DFT results

* Bi in Si(001) at +1.5% strain under I at Δμ = −0.42 eV: LDA surface energy γ 0.580 J m⁻², potential for clearing -1.22 eV, average surface stress -0.0871 N/m, chemical-potential margin to the nearest phase boundary 0.76 eV, ΔE$_{seg}$ -1.64 eV